Computed values

CdZnCa2O4 (No. 111)
functional: DFT (PBE)
remark: doubtful: the cell and its end members may not have kept one structure
energy relative to the composition-weighted average of ZnCd3O4 and Ca3ZnO4 in their P-43m forms: -23.20 meV/atom